ZrTiAg (No. 107), -2% [100] uniaxial strain; HSE06 hybrid DFT; density of states within about 0.2 eV of the Fermi energy 0.383 states/eV per atom; average electron speed at the Fermi level 4.974 10⁵ m/s; strain energy E_s 2.985 meV atom⁻¹; uniaxial stress σ (positive in tension) -2.583 GPa
Cu₂VTe₂S₂ (No. 35); rVV10; bulk modulus B_0 27 GPa